formula & symmetry & case & theory & remark & ΔE$_{f}$ [eV] \\
\hline
rhombohedral Pb$_{2}$Rh$_{3}$Se$_{2}$ & R$\bar{3}$m, No. 166 & neutral Rh antisite on the Pb site (8-fold site), 28-atom cell, μ$_{i}$ = μ$_{i}$(pure element) & DFT-r2SCAN & - & 2.62 \\
trigonal MoWSeTe$_{3}$ & P3m1, No. 156 & neutral W antisite on the Mo site, 24-atom cell, μ$_{i}$ = μ$_{i}$(pure element) & DFT-PBE & doubtful: it includes the strain energy of another functional's geometry & 0.50 \\
hexagonal Al$_{2}$La$_{2}$I & P6$_{3}$/mmc, No. 194 & neutral I vacancy, 30-atom cell, μ$_{i}$ = μ$_{i}$(pure element) & DFT-r2SCAN & - & 4.20 \\
trigonal Ga$_{2}$InP$_{2}$Sb & P3m1, No. 156 & neutral P vacancy (next to 4 Ga), 24-atom cell, μ$_{i}$ = μ$_{i}$(pure element) & MACE-MPA-0 (machine-learned potential) & - & 2.20 \\
monoclinic AlGa$_{3}$In$_{2}$As$_{6}$ & Pm, No. 6 & neutral As antisite on the In site (site 1 of 2), 24-atom cell, μ$_{i}$ = μ$_{i}$(pure element) & MACE-MPA-0 (machine-learned potential) & - & 1.31 \\
IrO2 & P42/mnm & neutral O interstitial, 24-atom cell, O-rich & DFT-PBE & doubtful: it includes the strain energy of another functional's geometry & 3.69 \\
trigonal Ga$_{5}$InN$_{6}$ & P3m1, No. 156 & neutral N vacancy (site 1 of 6), 36-atom cell, μ$_{i}$ = μ$_{i}$(pure element) & MACE-MPA-0 (machine-learned potential) & - & 3.42 \\
trigonal GaTlSSe & P3m1, No. 156 & neutral S vacancy (next to 3 Tl), 32-atom cell, μ$_{i}$ = μ$_{i}$(pure element) & PET-OMat-S+D3(BJ) (machine-learned potential) & - & 1.26 \\
monoclinic Ti$_{2}$La$_{2}$SiO$_{9}$ & C2/m, No. 12 & neutral O vacancy (site 7 of 7), 28-atom cell, μ$_{i}$ = μ$_{i}$(pure element) & DFT-PBEsol & - & 5.87 \\
orthorhombic Ir$_{2}$RuWO$_{8}$ & Pmmm, No. 47 & neutral Ru antisite on the Ir site (site 1 of 2), 24-atom cell, μ$_{i}$ = μ$_{i}$(pure element) & DFT-PBE & - & -0.85 \\
trigonal Zn$_{2}$CdMg$_{3}$Se$_{6}$ & P3m1, No. 156 & neutral Mg antisite on the Zn site (site 2 of 2), 36-atom cell, μ$_{i}$ = μ$_{i}$(pure element) & optB88-vdW & doubtful: it includes the strain energy of another functional's geometry & -1.39 \\
rhombohedral Mg$_{4}$SiGe & R$\bar{3}$m, No. 166 & neutral Ge antisite on the Mg site (next to 3 Ge and 1 Si), +1.6% biaxial strain in the (0001) plane (cubic {111}), 24-atom supercell, referenced to the pure elements & PET-OMat-S (machine-learned potential) & - & 1.19 \\
cubic spinel cadmium indate & - & neutral O vacancy, 28-atom cell, μ$_{i}$ = μ$_{i}$(pure element) & MACE-MPA-0 (machine-learned potential) & - & 4.18 \\
trigonal Zn$_{3}$Mg$_{3}$S$_{5}$Se & P3m1, No. 156 & neutral S vacancy (site 3 of 5), 36-atom cell, μ$_{i}$ = μ$_{i}$(pure element) & DFT-r2SCAN & - & 4.71 \\
hexagonal BiIn$_{2}$ & P$\bar{6}$m2, No. 187 & neutral Bi antisite on the In site (14-fold site), in the bismuth-rich limit, using a cell of 27 atoms & SevenNet-l3i5 (machine-learned potential) & - & 0.11 \\
trigonal Bi$_{2}$Mg$_{2}$Sr & P$\bar{3}$m1, No. 164 & neutral Mg vacancy, 30-atom cell, μ$_{i}$ = μ$_{i}$(pure element) & MACE-MPA-0+D3(BJ) (machine-learned potential) & - & 1.73 \\
rock-salt magnesium oxide & - & neutral Mg vacancy, in the magnesium-rich limit, using a cell of 54 atoms & DFT-r2SCAN & - & 9.22 \\
TaMoS3Se & P3m1 & neutral Mo-on-Ta antisite, 24-atom cell, from the pure elements & PET-OMat-S (machine-learned potential) & doubtful: it includes the strain energy of another functional's geometry & 0.46 \\
trigonal zinc germanium nitride (ZnGeN$_{2}$) & P3m1, No. 156 & neutral N interstitial, 36-atom cell, μ$_{i}$ = μ$_{i}$(pure element) & PET-OMat-S+D3(BJ) (machine-learned potential) & - & 3.17 \\
trigonal Ti$_{3}$Sr$_{2}$BaO$_{9}$ & P$\bar{3}$m1, No. 164 & neutral Ti vacancy (site 1 of 2), 30-atom cell, μ$_{i}$ = μ$_{i}$(pure element) & MACE-MPA-0 (machine-learned potential) & - & 13.59 \\
tetragonal RuTaN & P4/nmm, No. 129 & neutral Ru antisite on the Ta site, 24-atom cell, μ$_{i}$ = μ$_{i}$(pure element) & MS2 & doubtful: it includes the strain energy of another functional's geometry & 3.97 \\
trigonal NbTa$_{2}$C$_{3}$ & P$\bar{3}$m1, No. 164 & neutral Nb vacancy, 24-atom cell, μ$_{i}$ = μ$_{i}$(pure element) & DFT-PBE & doubtful: it includes the strain energy of another functional's geometry & 4.11 \\
rhombohedral Ru$_{3}$TiO$_{8}$ & R$\bar{3}$, No. 148 & neutral O vacancy (next to 2 Ru and 1 Ti), 24-atom cell, μ$_{i}$ = μ$_{i}$(pure element) & DFT (LDA) & doubtful: it includes the strain energy of another functional's geometry & 4.19 \\
monoclinic GaCa$_{4}$LiAs$_{4}$ & Cm, No. 8 & neutral Ca vacancy (6-fold site), 30-atom cell, μ$_{i}$ = μ$_{i}$(pure element) & PET-OMat-S (machine-learned potential) & - & 4.17 \\
trigonal Mo$_{2}$NbCN$_{2}$ & P3m1, No. 156 & neutral N interstitial, 24-atom cell, μ$_{i}$ = μ$_{i}$(pure element) & DFT (LDA) & doubtful: it includes the strain energy of another functional's geometry & 2.04 \\
Ga6Se3Te2S & - & neutral Te-on-Se antisite (site 1 of 2) in a sheet, 36-atom cell, from the pure elements & DFT-PBEsol & - & 0.51 \\
WVS2Se2 & P3m1, #156 & neutral selenium-on-tungsten antisite, 24-atom supercell, referenced to the pure elements & r²SCAN+rVV10 & doubtful: it includes the strain energy of another functional's geometry & 5.97 \\
hexagonal molybdenum mononitride (MoN) & P6$_{3}$/mmc, No. 194 & neutral N interstitial, in the nitrogen-rich limit, using a cell of 32 atoms & DFT (LDA) & - & 2.79 \\
orthorhombic MoWN$_{2}$ & Pmc2$_{1}$, No. 26 & neutral N vacancy (next to 2 Mo and 4 W), 32-atom cell, μ$_{i}$ = μ$_{i}$(pure element) & optB88-vdW & doubtful: it includes the strain energy of another functional's geometry & 2.23 \\
orthorhombic Cd$_{2}$TeSe & C222, No. 21 & neutral Cd antisite on the Te site, -3.6% biaxial strain in the (110) plane (cubic {100}), 32-atom supercell, referenced to the pure elements & DFT (LDA) & doubtful: it includes the strain energy of another functional's geometry & 2.63 \\
α-cristobalite germanium dioxide & P4$_{1}$2$_{1}$2, No. 92 & neutral O interstitial, in the germanium-rich limit, using a cell of 24 atoms & DFT (LDA) & doubtful: it includes the strain energy of another functional's geometry & 3.56 \\
rhombohedral MnMg$_{4}$O$_{5}$ & R$\bar{3}$m, No. 166 & neutral O vacancy (site 2 of 3), 40-atom cell, μ$_{i}$ = μ$_{i}$(pure element) & DFT-PBE & - & 5.23 \\